alpha-gallium nitride, beryllium-for-gallium substitution neighboring a gallium vacancy, charge -2, spin 1, about C1 symmetry, nucleus: Ga with 4 N at 1.92 to 1.99 Å, 3.74 Å from the atom with the most spin; DD-PBE0 on HSE06 geometries; ⁶⁹Ga quadrupolar coupling constant C_Q: 20.6 MHz; local spin population from Voronoi analysis: -0.005 electrons
beta-gallium oxide (space group C2/m), calcium-for-gallium substitution, charge 0, spin 1/2, on the Ga site with 6 O at a mean 2.00 Å, about C1 symmetry, nucleus: Ga with 4 O at 1.81 to 1.91 Å, 1.91 Å from the atom with the most spin; PBEsol on HSE06 geometries; ⁶⁹Ga quadrupolar coupling constant C_Q: 28.2 MHz; local spin population from Voronoi analysis: -0.003 electrons